| formula | system | functional | remark | energy of the proposed path's top above the adsorbed reactant [eV] |
|---|---|---|---|---|
| elementary step Al(CH<sub>3</sub>)<sub>3</sub>* ⟶ Al(CH<sub>3</sub>)<sub>2</sub>* + CH<sub>3</sub>* on Al<sub>3</sub>Ti(110) (Al termination) precovered with 3.6 N(CH<sub>3</sub>)<sub>2</sub>/nm² | 1.4 nm² cell | rev-vdW-DF2 | this method missed its lab check on clean surfaces' barriers; an adsorbed state may be short-lived; it may split as it lands; the layer rearranges into a higher form than its reference, and a lower one may exist; the barrier may be far too high, as the top wasn't joined to the reactant; no saddle, as the path falls straight to the products; further bonds break past the saddle | 1.00 |